At the DFT-PBEsol level, As replacing N (As<sub>N</sub>) (next to 4 Al) in Al<sub>3</sub>Ga<sub>2</sub>N<sub>4</sub>P in I-4m2, tetragonal (1 out of 20) shows a near-Fermi-level density of states (DOS, window half-width ≈ 0.4 eV) of 0.039 states/eV per atom. According to DFT-PBEsol, a Sn<sub>2</sub>Pb<sub>3</sub>S<sub>3</sub>Se<sub>2</sub>(110) slab in I4mm, tetragonal (5.9-Å-thick slab) has a VBM depth below vacuum of 4.22 eV. At the r2SCAN+rVV10 level, a FeTi<sub>2</sub>(110) slab in I4/mmm, tetragonal (8.3-Å-thick slab) shows a near-Fermi-level density of states (DOS, window half-width ≈ 0.2 eV) of 0.762 states/eV per atom. At the PET-OMat-S (machine-learned potential) level, MoNb<sub>4</sub>Ta<sub>3</sub> in Im-3m, cubic shows a ΔH<sub>f</sub> of -0.01 eV per atom. At the DFT-HSE06 level, Al<sub>2</sub>CaSrO<sub>5</sub> in Cm, monoclinic shows an atomic volume of 11.9 A^3/atom. According to SCAN, AlGeP in P3m1, trigonal (remark: doubtful: it includes the strain energy of another functional's geometry) has a ΔH<sub>f</sub> of -0.44 eV per atom. According to DFT-PBEsol, the (001) surface of Au6CuAl2 in Fmmm (12.4 Å film) has a vacuum work function of 4.88 eV. According to r2SCAN+rVV10, Fe<sub>8</sub>Ta<sub>3</sub>Mg in P3m1, trigonal has a near-Fermi-level density of states (DOS, window half-width ≈ 0.4 eV) of 0.701 states/eV per atom, a spin polarization P close to the Fermi level of 12.35 % and a largest atomic spin magnetic moment of 2.497 μ_B.